DFT results

| crystal | symmetry | theory | result |
|---|---|---|---|
| Pd₂Zn | P3̄m1 | r2SCAN | worst-axis ρ0λ 18.6 ×10⁻¹⁶ Ω m² |
| CuHfNS | R3̄m | r2SCAN | electron effective mass m* 0.88 m0 |